Within r2SCAN+rVV10, the band of the antisymmetric C-H stretch of CH3 bonded to C (4 modes per cell) at the reacting site after the step O-H* + Hf(MeCp)2Me(OMe) → O-Hf(MeCp)2Me* + MeOH on α-cristobalite SiO2(101) with 4.9 single silanols per nm² (1.6 nm² cell) (remark: not checked against measurements; the product may have lower forms) is found to have an IR intensity per cell with the field normal to the surface of 9.0 km/mol.